Simulation summary

crystal & system & theory & remark & result \\
\hline
amorphous InGaZnO$_{4}$ & Ga atom (bonded to 4 O; 3.77 Å from the defect) at an O vacancy holding one H (charge -1; as H on metal; the missing O was bonded to 3 In and 1 Zn; nearest metals Zn at 1.6 Å, In at 1.9 Å, In at 2.4 Å, In at 2.4 Å and Ga at 3.5 Å) & LAK on r2SCAN geometries & such values missed their lab check; a learned potential made the glass; metals trap two of the electrons, and in HSE06 such forms are almost never as stable as charge +1 & C_Q(⁷¹Ga) 10.1 MHz \\
amorphous In-Ga oxide (In:Ga = 1:5) & Ga atom (bonded to 5 O; to 6 O without the defect; 2.26 Å from the defect) at an O vacancy (charge 0; the missing O was bonded to 4 Ga; nearest metals Ga at 1.3 Å, Ga at 1.6 Å, Ga at 2.3 Å, Ga at 2.3 Å and Ga at 3.4 Å) & LAK on r2SCAN geometries & such values missed their lab check; a learned potential made the glass & C_Q(⁷¹Ga) 20.4 MHz \\
amorphous Ga$_{2}$O$_{3}$ & Ga atom (bonded to 4 O; 3.78 Å from the defect) at interstitial H (charge -1; as a hydroxyl; nearest metals Ga at 2.5 Å, Ga at 2.6 Å, Ga at 2.6 Å, Ga at 2.7 Å and Ga at 3.0 Å) & LAK on r2SCAN geometries & such values missed their lab check; a learned potential made the glass; metals trap two of the electrons, and in HSE06 such forms are almost never as stable as charge +1 & C_Q(⁷¹Ga) -10.3 MHz \\
a-In–Ga–Zn–O with cation ratio In:Ga:Zn = 1:3:2 & Ga atom (bonded to 4 O; 3.84 Å from the defect) at interstitial H (charge -1; as a hydroxyl; nearest metals Ga at 2.3 Å, Zn at 2.6 Å, Ga at 2.7 Å, Zn at 2.9 Å and Zn at 3.3 Å) & DFT-r2SCAN & such values missed their lab check; a learned potential made the glass; metals trap two of the electrons, and in HSE06 such forms are almost never as stable as charge +1 & C_Q(⁷¹Ga) 9.8 MHz; EFG asymmetry parameter η 0.62 \\
a-In–Ga–Zn–O with cation ratio In:Ga:Zn = 1:1:2 & Ga atom (bonded to 4 O and 1 H; to 4 O without the defect; 1.70 Å from the defect) at interstitial H (charge -1; as H on metal; nearest metals Zn at 1.7 Å, Ga at 1.7 Å, Zn at 2.9 Å, Zn at 3.0 Å and In at 3.3 Å) & LAK on r2SCAN geometries & such values missed their lab check; a learned potential made the glass; usually not the lowest form at this charge; includes a lasting rearrangement of the glass & C_Q(⁷¹Ga) 12.0 MHz \\
amorphous gallium zinc oxide with an atomic Ga:Zn ratio of 5:1 & Ga atom (bonded to 4 O; 3.23 Å from the defect) at an O vacancy (charge 0; the missing O was bonded to 2 Ga and 2 Zn; nearest metals Zn at 1.6 Å, Ga at 1.6 Å, Zn at 2.2 Å, Ga at 2.3 Å and Ga at 3.2 Å) & LAK on r2SCAN geometries & such values missed their lab check; a learned potential made the glass & C_Q(⁷¹Ga) 11.1 MHz \\
amorphous gallium zinc oxide with an atomic Ga:Zn ratio of 1:1 & Ga atom (bonded to 5 O at 1.86 to 2.11 Å), defect-free, melt-quenched sample 2 & HSE06 on r2SCAN geometries & such values missed their lab check; a learned potential made the glass & C_Q(⁷¹Ga) -15.9 MHz \\
amorphous In-Ga-Zn oxide (In:Ga:Zn = 2:3:1) & Ga atom (with a share of the trapped electrons; neighbours O at 1.92, 1.92, 1.96 and 2.02 Å; nearest metal Ga at 2.65 Å; 2.22 Å from the defect) at an O vacancy holding one H (charge -1; as H on metal; the missing O was bonded to 1 In and 2 Ga; nearest metals Ga at 2.0 Å, In at 2.1 Å, Ga at 2.2 Å, Ga at 2.6 Å and Ga at 3.4 Å) & HSE06 on r2SCAN geometries & such values missed their lab check; a learned potential made the glass; it may ionize in a larger cell; metals trap two of the electrons, and in HSE06 such forms are almost never as stable as charge +1 & C_Q(⁷¹Ga) 17.1 MHz; EFG asymmetry parameter η 0.22 \\
a-In–Ga–Zn–O with cation ratio In:Ga:Zn = 1:2:1 & Ga atom (bonded to 4 O at 1.82 to 1.94 Å), defect-free, melt-quenched sample 1 & HSE06 on r2SCAN geometries & such values missed their lab check; a learned potential made the glass; the sign means little, as η is near 1 & C_Q(⁷¹Ga) 23.7 MHz \\